DFT results

RbN3 (R-3m, rhombohedral) was studied in mBJ (remark: doubtful), where its conduction-band effective mass equals 1.45 m_e.
Al2Pt4ZrY (P-6m2, hexagonal) was studied in HSE06, where its theoretical band gap equals 0.0 eV.
Within r2SCAN+SOC, GaAgHf (P-6m2, hexagonal) is found to have a volume of 18 Å³ per atom.
Within HSE06, CuGeBiTe (R3m) (remark: without LO-TO splitting) is found to have a highest Γ-point phonon frequency of 238 cm⁻¹.